beta-N4Si3, N monovacancy complexed with a H interstitial, N site surrounded by 3 Si atoms averaging 1.73 Å away, m_tot(q = +2) = 0 μB, m_tot(q = +1) = 1 μB; DD-r²SCAN (remark: one charge is never the lowest (negative U); such values missed their lab check); relaxation energy (charge +2, from the geometry of charge +1) 1.62 eV; Huang Rhys factor (charge +2, from the geometry of charge +1) 44; effective phonon energy (charge +2, along the +2/+1 configuration coordinate) 33 meV; relaxation energy (charge +1, from the geometry of charge +2) 1.20 eV; Huang Rhys factor (charge +1, from the geometry of charge +2) 27; effective phonon energy (charge +1, along the +2/+1 configuration coordinate) 39 meV
rhodium (100) surface with adsorbed NH2, lateral cell area: 1.16 nm²; optB88-vdW//rev-vdW-DF2; mean formation energy per adsorbate (11.2 per nm², against NH3(g) and H2(g)) -0.24 eV; mean formation energy per adsorbate (12.0 per nm², against NH3(g) and H2(g)) -0.15 eV; mean formation energy per adsorbate (13.8 per nm², against NH3(g) and H2(g)) 0.00 eV